DFT results

## W2Se3S, sheet
GGA-PBE results
m$_h$* (harmonic average over directions): 0.442 m₀

## cadmium(II) sulfide (#186)
GGA-PBEsol results
theoretical density: 4.874 g/cc
avg. NN distance r$_{NN}$: 2.519 Å
a-axis lattice constant: 4.115 Å
lattice constant c: 26.85 Å
average Cd-site bond length (4 nearest neighbors): 2.519 Å
expt.: CdS (wurtzite, zincblende): density = 4.82 g/cm³ (300 K)

## CN$_3$Ti$_4$ (#166), -4.5% biaxial strain parallel to (0001)
GGA-PBE results
average DOS within approximately ±0.2 eV of the Fermi level: 0.341 states/eV per atom
energy difference ΔE with respect to the unstrained lattice: 77.06 meV/atom
average of the two in-plane principal stresses (tension taken as positive): -29.91 GPa

## KSrCO3F (P-6m2), +1.5% uniaxial strain along [0001]
LDA results
remark: doubtful
m$_h$* (harmonic average over directions): 1.605 m₀

## As$_3$NSi$_3$ (#176)
r²SCAN results
a-axis lattice constant: 9.255 Å
lattice constant c: 3.830 Å
theoretical density: 3.776 g/cc
avg. NN distance r$_{NN}$: 2.010 Å
shortest As nearest-neighbour distance: 2.359 Å
longest As–X distance (X = first-shell neighbor): 2.381 Å

## In$_2$N$_4$ScY (#6), +3% biaxial strain in (001), no Poisson relaxation
GGA-PBEsol results
electron effective mass m*: 0.17 m₀

## MoN$_2$Zr (#164)
PET-OMAD-S (machine-learned potential) results
bulk elastic modulus: 282 GPa

## AsBrMn$_2$ (#156)
rVV10 results
E$_f$: -0.10 eV/atom